Calculated properties

GGA-PBEsol run on CdKRbO2 in I4mm, No. 107, (110) slab, 11.3 Å thick film finished: surface energy γ = 0.2 J m-2
SevenNet-0 (machine-learned potential) run on AlIr2HfSr in I-4m2, No. 119, (100) slab, 12.7 Å thick film finished: surface energy γ = 1.2 J m-2
r²SCAN run on GaAl2PSb2 in Imm2, (100) surface, 10.5 Å film finished: surface energy γ = 0.6 J m-2
r²SCAN run on Ni5GeAs2 in Immm, No. 71, (001) slab, 5.6 Å thick film finished: surface energy γ = 1.2 J m-2
HSE run on Al8Cr in I4/mmm, No. 139, (001) slab, 7.8 Å thick film (remark: doubtful: it includes the strain energy of another functional's geometry) finished: surface energy γ = 1.1 J m-2
SevenNet-l3i5 (machine-learned potential) run on FeCoScGe2 in I-4m2, No. 119, (100) slab, 3.9 Å thick film finished: surface energy γ = 1.4 J m-2
TM run on CrCo3 in P63/mmc, (0001) surface, 7.8 Å film (remark: doubtful: it includes the strain energy of another functional's geometry) finished: surface energy γ = 3.0 J m-2
GGA-PBEsol run on Pb5Ba3 in Cmcm, No. 63, (100) slab, 11.1 Å thick film finished: surface energy γ = 0.5 J m-2
GGA-PBEsol run on Sn2In5 in C2/m, No. 12, (001) slab, 7.4 Å thick film finished: surface energy γ = 0.5 J m-2
SG4 run on PdSrBa2 in Immm, No. 71, (010) slab, 9.1 Å thick film (remark: doubtful: it includes the strain energy of another functional's geometry) finished: surface energy γ = 0.4 J m-2
r2SCAN+SOC run on V5Se4 in I4/m, No. 87, (101) slab, 9.2 Å thick film (remark: doubtful: it includes the strain energy of another functional's geometry) finished: surface energy γ = 1.3 J m-2
SevenNet-0 (machine-learned potential) run on AgPd5Ca6 in Cmmm, No. 65, (010) slab, 14.9 Å thick film finished: surface energy γ = 0.5 J m-2
WC run on CsVCl6 in C2/m, (010) surface, 13.8 Å film (remark: doubtful: it includes the strain energy of another functional's geometry) finished: surface energy γ = 0.0 J m-2
HISS run on Pt2HfMgSb2 in I-42d, No. 122, (110) slab, 8.9 Å thick film (remark: doubtful: it includes the strain energy of another functional's geometry) finished: surface energy γ = 1.4 J m-2
SOGGA run on HfNiGe2 in P4/nmm, (100) surface, 7.6 Å film (remark: doubtful: it includes the strain energy of another functional's geometry) finished: surface energy γ = 1.9 J m-2
MACE-MPA-0 (machine-learned potential) run on Mg5Sb in Cmmm, No. 65, (100) slab, 6.6 Å thick film finished: surface energy γ = 0.6 J m-2